{"compound": "bixbyite indium sesquioxide", "system": "substitutional chlorine impurity at the oxygen site, charge +1, atom: In with 5 O at 2.07 to 2.20 Å and 1 Cl at 2.49 Å, 2.5 Å from the defect", "method": "r²SCAN", "net Bader charge on In in the ground state [e]": 1.90, "defect-induced change in the Bader charge on indium [e]": -0.04}
{"compound": "InGaZnO4", "space_group": "P2/m", "system": "interstitial Ga, Ga and Zn ordered in rows, charge +3", "method": "r²SCAN", "remark": "metastable, as the same atoms form a lower defect", "Bader effective charge of an individual In atom at a distance of 3.5 Å from the defect center [e]": 1.85, "Bader effective charge of an individual In atom at a distance of 4.0 Å from the defect center [e]": 1.93}